First-principles data

Task: estimate the scalar-relativistic r²SCAN result for a two-atom system of uncharged S and Cl in free space (lowest-energy spin-unrestricted solution found).
Answer: net number of unpaired spins at a separation of 1 Å 1, net number of unpaired spins at a separation of 1.1 Å 1, net number of unpaired spins at a separation of 1.2 Å 1, net number of unpaired spins at a separation of 1.3 Å 1, net number of unpaired spins at a separation of 1.4 Å 1 and net number of unpaired spins at a separation of 1.5 Å 1

Task: estimate the scalar-relativistic r²SCAN result for a two-atom system of uncharged Sn and Cs in free space (lowest-energy spin-unrestricted solution found).
Answer: net number of unpaired spins at a separation of 0.9 Å 3, net number of unpaired spins at a separation of 1 Å 1, net number of unpaired spins at a separation of 1.1 Å 1, net number of unpaired spins at a separation of 1.2 Å 1, net number of unpaired spins at a separation of 1.3 Å 1 and net number of unpaired spins at a separation of 1.4 Å 1

Task: estimate the scalar-relativistic r²SCAN result for a two-atom system of uncharged Mn and Lu in free space (lowest-energy spin-unrestricted solution found).
Answer: net number of unpaired spins at a separation of 1.3 Å 0.00, net number of unpaired spins at a separation of 1.4 Å 0.00, net number of unpaired spins at a separation of 1.5 Å 2 and net number of unpaired spins at a separation of 1.6 Å 2

Q: What does scalar-relativistic LDA give for a two-atom system of uncharged Si and Re in free space (lowest-energy spin-unrestricted solution found) (remark: unlike r2SCAN's)?
A: The net number of unpaired spins at a separation of 1.3 Å is 1.

Q: What does scalar-relativistic r²SCAN give for an isolated pair of neutral Fe and W atoms (lowest electronic state found, spin-unrestricted)?
A: The net number of unpaired spins at a separation of 0.8 Å is 2, the net number of unpaired spins at a separation of 0.9 Å is 2, the net number of unpaired spins at a separation of 1 Å is 2, the net number of unpaired spins at a separation of 1.1 Å is 2, the net number of unpaired spins at a separation of 1.2 Å is 2 and the net number of unpaired spins at a separation of 1.3 Å is 2.

Q: What does scalar-relativistic MP2 give for a two-atom system of uncharged N and Ti in free space (lowest-energy spin-unrestricted solution found) (remark: unlike r2SCAN's)?
A: The net number of unpaired spins at a separation of 0.45 Å is 1 and the net number of unpaired spins at a separation of 0.8 Å is 1.

Q: What does scalar-relativistic r²SCAN give for a two-atom system of uncharged Kr and Nb in free space (lowest-energy spin-unrestricted solution found)?
A: The net number of unpaired spins at a separation of 0.7 Å is 3, the net number of unpaired spins at a separation of 0.8 Å is 3, the net number of unpaired spins at a separation of 0.9 Å is 3, the net number of unpaired spins at a separation of 1 Å is 3, the net number of unpaired spins at a separation of 1.1 Å is 1 and the net number of unpaired spins at a separation of 1.2 Å is 1.

Task: estimate the scalar-relativistic r²SCAN result for a two-atom system of uncharged Cu and Zr in free space (lowest-energy spin-unrestricted solution found).
Answer: net number of unpaired spins at a separation of 2 Å 3 and net number of unpaired spins at a separation of 2.2 Å 3

Q: What does scalar-relativistic r²SCAN give for an isolated pair of neutral Co and Se atoms (lowest electronic state found, spin-unrestricted)?
A: The net number of unpaired spins at a separation of 0.25 Å is 1, the net number of unpaired spins at a separation of 0.3 Å is 1, the net number of unpaired spins at a separation of 0.35 Å is 3, the net number of unpaired spins at a separation of 0.4 Å is 3, the net number of unpaired spins at a separation of 0.45 Å is 3 and the net number of unpaired spins at a separation of 0.5 Å is 3.

Task: estimate the scalar-relativistic r²SCAN result for an isolated pair of neutral Ni and Bi atoms (lowest electronic state found, spin-unrestricted).
Answer: net number of unpaired spins at a separation of 0.9 Å 1, net number of unpaired spins at a separation of 1 Å 1, net number of unpaired spins at a separation of 1.1 Å 1, net number of unpaired spins at a separation of 1.2 Å 1, net number of unpaired spins at a separation of 1.3 Å 3 and net number of unpaired spins at a separation of 1.4 Å 3

Task: estimate the scalar-relativistic Hartree-Fock result for a two-atom system of uncharged Kr and Rb in free space (lowest-energy spin-unrestricted solution found) (remark: unlike r2SCAN's).
Answer: net number of unpaired spins at a separation of 0.35 Å 3 and net number of unpaired spins at a separation of 0.9 Å 3

Task: estimate the scalar-relativistic r²SCAN result for an isolated pair of neutral Br and Au atoms (lowest electronic state found, spin-unrestricted) (remark: spin-contaminated, so the true ground state's may differ).
Answer: net number of unpaired spins at a separation of 0.35 Å 0.00, net number of unpaired spins at a separation of 0.6 Å 0.00 and net number of unpaired spins at a separation of 0.7 Å 0.00

Task: estimate the scalar-relativistic r²SCAN result for a two-atom system of uncharged Mo and Xe in free space (lowest-energy spin-unrestricted solution found).
Answer: net number of unpaired spins at a separation of 0.8 Å 2, net number of unpaired spins at a separation of 0.9 Å 2, net number of unpaired spins at a separation of 1 Å 2, net number of unpaired spins at a separation of 1.1 Å 2, net number of unpaired spins at a separation of 1.2 Å 2 and net number of unpaired spins at a separation of 1.3 Å 4

Q: What does scalar-relativistic r²SCAN give for an isolated pair of neutral Al and Ag atoms (lowest electronic state found, spin-unrestricted)?
A: The net number of unpaired spins at a separation of 0.5 Å is 0.00, the net number of unpaired spins at a separation of 0.6 Å is 0.00, the net number of unpaired spins at a separation of 0.7 Å is 0.00, the net number of unpaired spins at a separation of 0.8 Å is 2, the net number of unpaired spins at a separation of 0.9 Å is 4 and the net number of unpaired spins at a separation of 1 Å is 2.

Q: What does scalar-relativistic LDA give for a two-atom system of uncharged Cl and Mo in free space (lowest-energy spin-unrestricted solution found) (remark: unlike r2SCAN's)?
A: The net number of unpaired spins at a separation of 1.6 Å is 3.

Task: estimate the scalar-relativistic LDA result for a two-atom system of uncharged Fe and Pt in free space (lowest-energy spin-unrestricted solution found) (remark: unlike r2SCAN's).
Answer: net number of unpaired spins at a separation of 1.4 Å 2

Task: estimate the scalar-relativistic r²SCAN result for an isolated pair of neutral B and As atoms (lowest electronic state found, spin-unrestricted).
Answer: net number of unpaired spins at a separation of 0.4 Å 0.00, net number of unpaired spins at a separation of 0.45 Å 0.00, net number of unpaired spins at a separation of 0.5 Å 0.00, net number of unpaired spins at a separation of 0.6 Å 0.00, net number of unpaired spins at a separation of 0.7 Å 0.00 and net number of unpaired spins at a separation of 0.8 Å 0.00

Task: estimate the scalar-relativistic r²SCAN result for a two-atom system of uncharged He and Kr in free space (lowest-energy spin-unrestricted solution found) (remark: spin-contaminated, so the true ground state's may differ).
Answer: net number of unpaired spins at a separation of 0.1 Å 0.00, net number of unpaired spins at a separation of 0.125 Å 0.00 and net number of unpaired spins at a separation of 0.9 Å 0.00

Task: estimate the scalar-relativistic Hartree-Fock result for a two-atom system of uncharged Ar and Nb in free space (lowest-energy spin-unrestricted solution found) (remark: unlike r2SCAN's).
Answer: net number of unpaired spins at a separation of 0.3 Å 5, net number of unpaired spins at a separation of 0.4 Å 3, net number of unpaired spins at a separation of 0.45 Å 3, net number of unpaired spins at a separation of 0.7 Å 3, net number of unpaired spins at a separation of 1 Å 3 and net number of unpaired spins at a separation of 1.3 Å 5

Q: What does scalar-relativistic r²SCAN give for a neutral He atom interacting with a second neutral He atom in vacuum (lowest-energy spin-unrestricted solution found)?
A: The net number of unpaired spins at a separation of 1.8 Å is 0.00, the net number of unpaired spins at a separation of 2 Å is 0.00 and the net number of unpaired spins at a separation of 2.2 Å is 0.00.

Q: What does scalar-relativistic Hartree-Fock give for a two-atom system of uncharged N and Pd in free space (lowest-energy spin-unrestricted solution found) (remark: unlike r2SCAN's)?
A: The net number of unpaired spins at a separation of 0.6 Å is 3, the net number of unpaired spins at a separation of 0.7 Å is 3, the net number of unpaired spins at a separation of 0.8 Å is 3, the net number of unpaired spins at a separation of 0.9 Å is 3 and the net number of unpaired spins at a separation of 1 Å is 3.

Task: estimate the scalar-relativistic r²SCAN result for an isolated pair of neutral He and In atoms (lowest electronic state found, spin-unrestricted).
Answer: net number of unpaired spins at a separation of 0.7 Å 1, net number of unpaired spins at a separation of 0.8 Å 1, net number of unpaired spins at a separation of 0.9 Å 1, net number of unpaired spins at a separation of 1 Å 1, net number of unpaired spins at a separation of 1.1 Å 1 and net number of unpaired spins at a separation of 1.2 Å 1

Q: What does scalar-relativistic LDA give for a two-atom system of uncharged H and Zr in free space (lowest-energy spin-unrestricted solution found) (remark: unlike r2SCAN's)?
A: The net number of unpaired spins at a separation of 0.4 Å is 3, the net number of unpaired spins at a separation of 0.7 Å is 1, the net number of unpaired spins at a separation of 1.2 Å is 1, the net number of unpaired spins at a separation of 1.3 Å is 1, the net number of unpaired spins at a separation of 1.4 Å is 1 and the net number of unpaired spins at a separation of 1.5 Å is 1.

Q: What does scalar-relativistic r²SCAN give for a two-atom system of uncharged Co and Cu in free space (lowest-energy spin-unrestricted solution found) (remark: spin-contaminated, so the true ground state's may differ)?
A: The net number of unpaired spins at a separation of 0.8 Å is 2, the net number of unpaired spins at a separation of 1 Å is 0.00 and the net number of unpaired spins at a separation of 1.1 Å is 0.00.